Computed values

When neutral Ac_i in AcOH (R-3m) (24-atom cell) is calculated with HSE, the calculated largest spacing between adjacent energy levels near the Fermi level is 2.720 eV, the calculated electronic gap between occupied and empty levels is 0.000 eV, the M_tot per cell is 0.999 μ_B and the max. atomic spin moment m_s is 0.137 μ_B. When Mo6V (R-3m) is calculated with r2SCAN+SOC, the V/N is 15.3 Å^3/atom.